First-principles data

- HfZr2Rh3, thin film exposing the (001) face, ~15 Å thick, indexed on the ordered crystal's axes, outermost Rh replaced by Ir: r2SCAN work function 3.81 eV
- HfTiV2O8, thin film exposing the (100) face, ~10 Å thick, indexed on the ordered crystal's axes, outermost O replaced by Se: HISS (remark: doubtful: this k-mesh is coarse for a metal) work function 6.48 eV